Calculated properties

r2SCAN ΔSCF on r2SCAN+rVV10 geometries run on hydroxylated wurtzite ZnO(0001), with 5.6 bridging OH per nm², surface Zn atom (bonded to 4 O; 1.2 Å below the adsorbate-free surface's top heavy atom; one of 5 alike) beside reacted SiHMe3 (split into C3H9Si (on O) and H (on Zn)), coverage 0.92 per nm² (remark: its lab check passed, but had no case like this; the slab has an unscreened polarization field; the slab's own field lowers the top's lines by roughly 0.2 eV against the substrate's; its calibration, in a metal, may not carry over; other products may be lower) finished: Zn 2p3/2 binding energy (referenced to the vacuum level of the adsorbate-free surface, calibrated to one measured line) = 1024.61 eV